{"compound": "zinc(II) oxide", "system": "P_O, N↑ − N↓ equivalent to 1 μB at q = +2 and 0 μB at q = +1", "method": "DFT (r2SCAN)", "remark": "one charge is never the lowest (negative U); the spin is unsure; this method missed its lab check", "double donor level (2+/+) above Ev [eV]": 0.31, "double donor level (2+/+) below Ec [eV]": 0.95}
{"compound": "m-hafnium dioxide", "system": "Ti_Hf–Ba_Hf center, lowest-energy structure taken separately for each charge", "method": "DFT (r2SCAN)", "remark": "not checked against measurements", "triple acceptor level (2-/3-) above Ev [eV]": 4.02, "pressure dependence of the (-2/-3) level above EV, d(ET − EV)/dP [meV/GPa]": 20, "pressure derivative of the (-2/-3) level depth below the conduction-band minimum [meV/GPa]": -14}
{"compound": "4H-SiC", "space_group": "P63mc", "system": "Be on Si's site next to interstitial H, in its lowest form at each charge", "method": "hybrid DFT (HSE06)", "remark": "its two charges lie on unlike sites or axes; not checked against measurements", "acceptor level (0/-) above Ev [eV]": 0.32, "pressure dependence of the (0/-1) level above EV, d(ET − EV)/dP [meV/GPa]": -1, "pressure derivative of the (0/-1) level depth below the conduction-band minimum [meV/GPa]": 3}
{"compound": "HZO", "space_group": "#7", "system": "La_Hf–C_O center, atomically ordered alloy, global-minimum geometry for each charge state q", "method": "hybrid DFT (HSE06)", "remark": "not checked against measurements", "transition level (+/-) above Ev [eV]": 3.22, "pressure dependence of the (+1/-1) level above EV, d(ET − EV)/dP [meV/GPa]": -1, "pressure derivative of the (+1/-1) level depth below the conduction-band minimum [meV/GPa]": 12}
{"compound": "cubic yttrium(III) oxide", "space_group": "#206", "system": "V_Y, Y site, CN = 6 (O), d_avg = 2.28 Å, M = 0 μB (q = -1), 1 μB (q = -2), metastable at q = -2", "method": "hybrid DFT (HSE06)", "remark": "one charge is never the lowest (negative U)", "double acceptor level (-/2-) above Ev [eV]": 1.92, "double acceptor level (-/2-) below Ec [eV]": 3.74}
{"compound": "monoclinic BiSbTe₃", "space_group": "#10", "system": "Hᵢ, chemically ordered alloy", "method": "r²SCAN+rVV10 with HSE06 band edges", "remark": "an unsure finite-size correction; a charge may not be stable; a lower state may be missing; spin-orbit coupling matters here, and is left out; this method missed its lab check", "transition level (+/-) above Ev [eV]": 0.52, "transition level (+/-) below Ec [eV]": 0.08}
{"compound": "aluminum nitride", "system": "V_N–Be_Al center, lowest-energy structure taken separately for each charge", "method": "DD-r²SCAN", "remark": "not checked against measurements", "donor level (+/0) above Ev [eV]": 2.24, "pressure dependence of the (+1/0) level above EV, d(ET − EV)/dP [meV/GPa]": -23, "pressure derivative of the (+1/0) level depth below the conduction-band minimum [meV/GPa]": 67}
{"compound": "BN", "space_group": "F-43m", "system": "interstitial Ta", "method": "G0W0@r²SCAN + r²SCAN relaxation energies", "remark": "a lower state may be missing; not converged with the cell's size; spin-orbit coupling matters here, and is left out; less sure for a partly filled d or f shell; an unsure finite-size correction; the host's gap may be too narrow; the guest may have taken a host atom's site; not checked against measurements", "transition level (3+/+) above Ev [eV]": 2.14}
{"compound": "densified a-SiO₂ with one extra Ni atom", "system": "mean over the most stable site of each cell", "method": "PBEsol on r²SCAN geometries", "remark": "not checked against measurements; the glass is a bond-switching model; charge or spin leaves the guest in some cells; an electronic state is unsure; inside a band", "triple donor level (3+/2+) above Ev [eV]": -1.27}
{"compound": "interstitial Ag atom in organosilicate glass (SiCOH) with 25% CH₂ bridges", "system": "mean over the most stable site of each cell", "method": "PBEsol on r²SCAN geometries", "remark": "not checked against measurements; the glass is a bond-switching model", "transition level (+/-) above Ev [eV]": 2.88}
{"compound": "diamond cubic Si", "space_group": "Fd-3m", "system": "Ge on Si's site next to Te on Si's site, net spin 0 μB at charge +2 and 1 μB at charge +1", "method": "DFT (r2SCAN)", "remark": "this method missed its lab check", "double donor level (2+/+) above Ev [eV]": 0.41, "double donor level (2+/+) below Ec [eV]": 0.36}
{"compound": "an extra Ni atom in amorphous sp²-bonded BN", "system": "mean over cells' lowest sites", "method": "DFT (r2SCAN)", "remark": "not checked against measurements; the glass is a bond-switching model", "donor level (+/0) above Ev [eV]": 1.07}